ordered Sn1.5GeSi0.5N4 (Pm), -2% isotropic strain within the (001) plane | PBE0@PBE | theoretical band gap 3.10 eV
V3Sb2 (R-3m) | GGA-PBE | enthalpy of formation -0.15 eV atom⁻¹